Computed values

| Formula | Case | Method | Remark | Result |
|---|---|---|---|---|
| amorphous SiO₂ with a surface OH density of 4.1 nm⁻² | reaction O-H* + O-SnMe3* → (O)2SnMe2* + CH4 (later ligand exchange; following O-H* + SnMe4 → O-SnMe3* + CH4; the grafted Sn is bonded to one O of the surface), 1.45 nm² surface cell | HSE06-D3(BJ)//r2SCAN+rVV10 | one patch of a glass that a learned potential made | computed E_gap (thin slab, incl. surface states, before reaction) 6.32 eV; E_HOMO (slab, vs. vacuum, before reaction) -7.68 eV; vacuum-referenced LUMO level of the slab prior to the reaction -1.36 eV; computed transition-state bandgap of the thin slab with surface states included 5.68 eV |
| amorphous Ta₂O₅ with 4.7 OH groups/nm² | Hf atom (bonded to 4 Cl, and to 2 O of the surface) of intact adsorbed HfCl4, θ = 0.79 nm⁻² | r2SCAN ΔSCF on r2SCAN+rVV10 geometries | its lab check passed, but had no case like this; one small patch, and a learned potential made the glass; the surface is metastable, as it has a lower form; its calibration, in a metal, may not carry over; less sure for a transition metal in a compound | Hf 4f7/2 BE (vs. E_vac of the adsorbate-free surface, one-point calibration to experiment) 21.79 eV |